Computed values

Crystal & Symmetry & Theory & Result \\
\hline
FrK5F6 & C2/m & DFT (r2SCAN) & ⟨V_Bader⟩(Fr) 37.3 Å^3; ⟨V_Bader⟩(K) 19.9 Å^3; ⟨V_Bader⟩(F) 18.4 Å^3 \\
GdNiIn & P-62m & DFT (r2SCAN) & ⟨V_Bader⟩(Gd) 18.3 Å^3; ⟨V_Bader⟩(Ni) 19.6 Å^3; ⟨V_Bader⟩(In) 23.3 Å^3 \\
ZrNiRhIr & Pmmm & DFT (r2SCAN) & ⟨V_Bader⟩(Zr) 11.5 Å^3; ⟨V_Bader⟩(Ni) 12.0 Å^3; ⟨V_Bader⟩(Rh) 16.2 Å^3; ⟨V_Bader⟩(Ir) 18.7 Å^3 \\
TaCrPt2 & P4/mmm & DFT (r2SCAN) & ⟨V_Bader⟩(Ta) 13.0 Å^3; ⟨V_Bader⟩(Cr) 10.4 Å^3; ⟨V_Bader⟩(Pt) 18.5 Å^3 \\
MgVSn4 & I4/mcm & DFT (r2SCAN) & ⟨V_Bader⟩(Mg) 6.6 Å^3; ⟨V_Bader⟩(V) 14.8 Å^3; ⟨V_Bader⟩(Sn) 29.2 Å^3 \\
FeRh6Al5 & Cmmm & DFT (r2SCAN) & ⟨V_Bader⟩(Fe) 10.0 Å^3; ⟨V_Bader⟩(Rh) 20.6 Å^3; ⟨V_Bader⟩(Al) 5.1 Å^3 \\
MgCdTeSe & Cc & r2SCAN+rVV10 & ⟨V_Bader⟩(Mg) 7.2 Å^3; ⟨V_Bader⟩(Cd) 23.2 Å^3; ⟨V_Bader⟩(Te) 49.9 Å^3; ⟨V_Bader⟩(Se) 41.2 Å^3 \\
SnV4Se8 & C2/m & DFT (r2SCAN) & ⟨V_Bader⟩(Sn) 21.7 Å^3; ⟨V_Bader⟩(V) 10.3 Å^3; ⟨V_Bader⟩(Se) 29.2 Å^3 \\
NbFe4Ru & F-43m & DFT (r2SCAN) & ⟨V_Bader⟩(Nb) 13.8 Å^3; ⟨V_Bader⟩(Fe) 11.8 Å^3; ⟨V_Bader⟩(Ru) 17.8 Å^3 \\
K4HgSb2 & R-3m & r2SCAN+rVV10 & ⟨V_Bader⟩(K) 27.1 Å^3; ⟨V_Bader⟩(Hg) 48.2 Å^3; ⟨V_Bader⟩(Sb) 67.9 Å^3 \\
V12Ga3Sn & Pmmm & DFT (r2SCAN) & ⟨V_Bader⟩(V) 12.6 Å^3; ⟨V_Bader⟩(Ga) 17.7 Å^3; ⟨V_Bader⟩(Sn) 21.9 Å^3 \\
Cs2CuHgBr5 & Cmc2_1 & r2SCAN+rVV10 & ⟨V_Bader⟩(Cs) 37.5 Å^3; ⟨V_Bader⟩(Cu) 16.2 Å^3; ⟨V_Bader⟩(Hg) 22.0 Å^3; ⟨V_Bader⟩(Br) 38.0 Å^3 \\
BaCuCr2O8 & P-1 & r2SCAN+U & ⟨V_Bader⟩(Ba) 23.7 Å^3; ⟨V_Bader⟩(Cu) 8.9 Å^3; ⟨V_Bader⟩(Cr) 7.0 Å^3; ⟨V_Bader⟩(O) 14.2 Å^3 \\
RbAgBiCl6 & C2 & r2SCAN+rVV10 & ⟨V_Bader⟩(Rb) 29.1 Å^3; ⟨V_Bader⟩(Ag) 17.1 Å^3; ⟨V_Bader⟩(Bi) 20.6 Å^3; ⟨V_Bader⟩(Cl) 34.6 Å^3 \\
BaPt4In6 & P-6m2 & DFT (r2SCAN) & ⟨V_Bader⟩(Ba) 25.8 Å^3; ⟨V_Bader⟩(Pt) 24.4 Å^3; ⟨V_Bader⟩(In) 18.9 Å^3 \\
Ba2PtCuAl4 & Amm2 & DFT (r2SCAN) & ⟨V_Bader⟩(Ba) 29.1 Å^3; ⟨V_Bader⟩(Pt) 38.6 Å^3; ⟨V_Bader⟩(Cu) 27.0 Å^3; ⟨V_Bader⟩(Al) 17.2 Å^3 \\